First-principles data

r²SCAN gives O$_{5}$TiW in #14 a net magnetization of 0.00 μB per atom.

GGA-PBEsol gives Mo$_{8}$NO$_{15}$ in #1 a net magnetization of 0.00 μB per atom.

r²SCAN predicts that ordered ScGa$_{0.5}$Al$_{2.5}$ in #107 has a net magnetization of 0.00 μB per atom.

r2SCAN+rVV10 gives S$_{4}$Sc$_{2}$Sr in #62 a net magnetization of 0.00 μB per atom.

r²SCAN predicts that InSn in P63/mmc has a net magnetization of 0.00 μB per atom.

r²SCAN predicts that Al$_{9}$F$_{36}$GaMgNiTl$_{2}$ in #2 (remark: the magnetic order is undecided) has a net magnetization of 0.04 μB per atom.

r²SCAN predicts that Fe$_{14}$MnSi$_{7}$Ti$_{6}$ in #148 has a net magnetization of 0.11 μB per atom.

PBE0 gives rubidium perrhenate (RbReO$_{4}$) in #216 a net magnetization of 0.00 μB per atom.

vdW-DF-cx gives TiTa3S8 in P2/m a net magnetization of 0.00 μB per atom.

r²SCAN predicts that Bi$_{3}$ClS$_{4}$ in #12 has a net magnetization of 0.00 μB per atom.

r²SCAN predicts that H$_{6}$IrY in #166 has a net magnetization of 0.00 μB per atom.

r2SCAN+rVV10 gives GeLi$_{2}$Mg$_{4}$Pd$_{4}$Sb$_{3}$ in #35 a net magnetization of 0.00 μB per atom.